[DFT-r2SCAN] Ru [P63/mmc], C-P pair (interstitial C and P on Ru's site), 96-site supercell, 3.48 Å apart, sharing 3 host neighbours, C beside 6 Ru: P off-site displacement = 0.18 Å